DFT results

DFT-r2SCAN predicts that Ni5GeSb (Cmcm) (remark: the magnetic order is undecided) has a maximum local magnetic moment of 0.40 μ_B, a J<sub>s</sub> of 0.08 T, an absolute value of the spin polarization at E<sub>F</sub> of 53 % and a ferromagnetic stabilization energy relative to the lowest competing magnetic order of 0.0 meV per magnetic atom. r2SCAN+U predicts that triclinic FeO<sub>40</sub>Ti<sub>16</sub>V<sub>7</sub> (P-1) (remark: the magnetic order is undecided) has a maximum local magnetic moment of 3.46 μ_B, a J<sub>s</sub> of 0.02 T and a ferromagnetic stabilization energy relative to the lowest competing magnetic order of -4 meV per magnetic atom.